First-principles data

## 4H-SiC (P63mc) with Cd on 6.25% of the Si sites (3.0×10²¹ cm⁻³), periodic array of neutral dopants, site beside 4 C (hexagonal), at the undoped r2SCAN lattice, site symmetry 3m, no spin-orbit coupling
r²SCAN results
remark: not checked against measurements; another form is close in energy, and other methods may prefer it; the valence band edge is ill-defined
calculated mean energy of the lowest minority-spin impurity band in the gap (above the valence band edge): 0.35 eV
calculated bottom of the lowest minority-spin impurity band in the gap (above the valence band edge): 0.01 eV
calculated top of the lowest minority-spin impurity band in the gap (above the valence band edge): 1.14 eV
filling of the lowest minority-spin impurity band in the gap: 79 %
share on Cd of the lowest minority-spin impurity band in the gap: 21 %
share on Cd's neighbors of the lowest minority-spin impurity band in the gap: 45 %